{"compound": "YCuP", "space_group": "No. 109", "system": "lutetium dopant on an yttrium site (Lu_Y), 1 in 10", "method": "PBEsol", "density of states N(E) averaged over approximately EF ± 0.4 eV [states/eV per atom]": 0.409}
{"compound": "Ti₄GeN₃", "space_group": "No. 194", "system": "indium dopant on a germanium site (In_Ge), 25% In", "method": "r2SCAN", "density of states N(E) averaged over approximately EF ± 0.4 eV [states/eV per atom]": 0.421}
{"compound": "Sr₂Ir₄InGe₃", "space_group": "No. 21", "system": "copper dopant on a germanium site (Cu_Ge) (4-fold site), 1 in 9", "method": "PBEsol", "density of states N(E) averaged over approximately EF ± 0.4 eV [states/eV per atom]": 0.401}
{"compound": "LaTa2Ru3", "space_group": "P4/mmm", "system": "neutral La vacancy, 24-atom cell", "method": "PBEsol", "density of states N(E) averaged over approximately EF ± 0.4 eV [states/eV per atom]": 0.622}
{"compound": "AuBiOS", "space_group": "No. 67", "system": "tin dopant on a bismuth site (Sn_Bi), 1 in 8", "method": "r2SCAN+SOC", "density of states N(E) averaged over approximately EF ± 0.4 eV [states/eV per atom]": 0.139}
{"compound": "C15 NbCr₂", "space_group": "No. 227", "system": "palladium dopant on a chromium site (Pd_Cr), 1 in 16", "method": "OFR2", "density of states N(E) averaged over approximately EF ± 0.4 eV [states/eV per atom]": 1.116}
{"compound": "Sc₂AgSi₂", "space_group": "No. 127", "method": "HSE06", "density of states N(E) averaged over approximately EF ± 0.4 eV [states/eV per atom]": 0.374}
{"compound": "TiMnFeAl", "space_group": "No. 216", "system": "lead dopant on an aluminum site (Pb_Al), 1 in 8", "method": "r2SCAN", "remark": "doubtful", "density of states N(E) averaged over approximately EF ± 0.4 eV [states/eV per atom]": 0.566, "spin polarization around the Fermi energy [%]": -13.31, "total spin magnetic moment of the cell [μB]": 33.8, "largest atomic spin magnetic moment [μB]": 3.422}
{"compound": "AuIn₂", "space_group": "No. 225", "system": "germanium dopant on an indium site (Ge_In), 1 in 16", "method": "LDA+SOC", "density of states N(E) averaged over approximately EF ± 0.4 eV [states/eV per atom]": 0.334}
{"compound": "YScGe₂", "space_group": "No. 26", "system": "neutral scandium-on-yttrium antisite (Sc_Y), 32-atom cell", "method": "LDA", "density of states N(E) averaged over approximately EF ± 0.4 eV [states/eV per atom]": 0.526}
{"compound": "HfTiNi₂Cu₂In₂", "space_group": "No. 115", "system": "tin dopant on an indium site (Sn_In) (site 1 of 2), 1 in 8", "method": "optPBE-vdW", "density of states N(E) averaged over approximately EF ± 0.4 eV [states/eV per atom]": 0.445}
{"compound": "alpha-Ti", "system": "substitutional strontium (Sr_Ti), 3.12% Sr", "method": "HSE06", "density of states N(E) averaged over approximately EF ± 0.4 eV [states/eV per atom]": 0.698}
{"compound": "LaY3Pd12", "space_group": "P4/mmm", "system": "neutral Pd interstitial, 32-atom cell", "method": "r2SCAN+SOC", "density of states N(E) averaged over approximately EF ± 0.4 eV [states/eV per atom]": 0.380}
{"compound": "Ta3TiC3Si", "space_group": "Cm", "system": "neutral Ta vacancy (site 3 of 3), 24-atom cell", "method": "LDA", "density of states N(E) averaged over approximately EF ± 0.4 eV [states/eV per atom]": 0.323}
{"compound": "FeCo₂PdNi₄", "space_group": "No. 115", "system": "neutral nickel monovacancy (V_Ni) (next to 4 Co, 2 Fe, 4 Ni and 2 Pd), 32-atom cell", "method": "BEEF-vdW", "density of states N(E) averaged over approximately EF ± 0.4 eV [states/eV per atom]": 1.117, "spin polarization around the Fermi energy [%]": -66.96, "total spin magnetic moment of the cell [μB]": 35.24, "largest atomic spin magnetic moment [μB]": 2.766}
{"compound": "ZrPS", "space_group": "No. 12", "system": "neutral sulfur monovacancy (V_S), 30-atom cell", "method": "SOGGA", "density of states N(E) averaged over approximately EF ± 0.4 eV [states/eV per atom]": 0.228}